DFT results

When the SnCo2Zr2 (1 0 0) surface (P4/mbm) (film thickness 10.6 Å) is calculated with HSEsol, the calculated band gap is 0.00 eV. When SnInI3 (C2/m) is calculated with DFT-PBEsol, the calculated band gap is 1.17 eV. We ran hybrid DFT (HSE06) on CaBa2S3 (Immm) and found that its calculated band gap is 3.16 eV. We ran hybrid DFT (HSE06) on the (100) surface of KPbF2Br (Cmcm) (8.9 Å film) and found that its calculated band gap is 4.99 eV. When the Pd8Ta (1 0 0) surface (I4/mmm) (film thickness 16.5 Å) is calculated with DFT (r2SCAN), the calculated band gap is 0.00 eV. When BiAuCs2 (Cmcm) is calculated with hybrid DFT (HSE06), the calculated band gap is 1.34 eV. When MgCdO2 (Pmmn) is calculated with hybrid DFT (HSE06), the calculated band gap is 2.56 eV. When potassium calcium bromide (R-3) is calculated with DFT-PBEsol, the calculated band gap is 4.69 eV.